Computed values

a-Y₂O₃/a-SiO₂ interface with a nearby oxygen vacancy (a-SiO₂ side, 4.3 Å from interface 1, site with 2 Si nearest neighbors) was studied in r2SCAN (remark: one site in one model; shallow levels aren't counted), where its stable charge state q at E_F = E_V (amorphous Y₂O₃) equals 2 e and its stable charge state with the Fermi level at the conduction band minimum of a-Y₂O₃ equals 0.00 e.